Computed values

We ran DFT-r2SCAN on LiGa2S2Br [P3m1] and found that its calculated band gap is 1.56 eV. We ran r²SCANh on Ba2(SeO3)(SeO4) [P21/m] and found that its calculated band gap is 5.36 eV.